Calculated properties

Calculations on Br₄CaCs₂I₂Mg (I4/mmm) with MACE-MPA-0+D3(BJ) (machine-learned potential) yield a formation energy of -1.98 eV per atom.
Calculations on Al$_{6}$PAs$_{5}$ (P$\bar{4}$m2) with PET-MAD-S 1.6 (machine-learned potential) yield a formation energy of -0.63 eV per atom.
With r2SCAN, we obtain for K$_{2}$HSeI (P2$_{1}$/m) a formation energy of -1.22 eV per atom.
Calculations on PtNO$_{2}$F$_{6}$ (Cmmm) with rVV10 yield a formation energy of -1.07 eV per atom.
Calculations on H$_{2}$As$_{2}$ZrO$_{6}$ (P$\bar{3}$) with LDA yield a formation energy of -1.78 eV per atom.
Calculations on ScYPt2 (Amm2) with r2SCAN yield a formation energy of -1.30 eV per atom.
Calculations on ordered Mg$_{0.5}$Zn$_{0.5}$O (C2/c) with r2SCAN yield a formation energy of -2.14 eV per atom.
Calculations on HfSb$_{2}$ (P4/nmm) with LDA (remark: doubtful: it includes the strain energy of another functional's geometry) yield a formation energy of -0.41 eV per atom.
With r2SCAN, we obtain for Sc$_{2}$In$_{2}$YN$_{5}$ (R$\bar{3}$m) a formation energy of -1.21 eV per atom.
With LDA, we obtain for Ta$_{3}$Ge$_{2}$Si$_{4}$ (C222) (remark: doubtful: it includes the strain energy of another functional's geometry) a formation energy of -0.46 eV per atom.
With LDA, we obtain for Sc8Se7S5 (C2) (remark: doubtful: it includes the strain energy of another functional's geometry) a formation energy of -1.95 eV per atom.
With PBEsol, we obtain for Hf$_{2}$Au$_{2}$CuZnAl$_{2}$ (P$\bar{4}$m2) a formation energy of -0.37 eV per atom.